First-principles data

crystal & symmetry & system & theory & remark & result \\
\hline
SnZr$_{2}$Mg & I4/mmm, #139 & - & MACE-MPA-0 (machine-learned potential) & - & bulk modulus K 96 GPa \\
In$_{2}$Y$_{6}$C & Fm-3m, #225 & - & MACE-MPA-0 (machine-learned potential) & - & ΔE$_{f}$ -0.5 eV per atom \\
Ta8V & I4/mmm & (100) surface, 9.7 Å film & r2SCAN & - & average nearest-neighbour interatomic distance 2.724 Å; slab thickness between the outermost nuclei 7.895 Å; shortest nearest-neighbor distance 2.634 Å \\
SnCa$_{2}$Te$_{3}$ & P-3m1, #164 & - & r²SCAN+SOC & doubtful: it includes the strain energy of another functional's geometry & ΔE$_{f}$ -1.3 eV per atom \\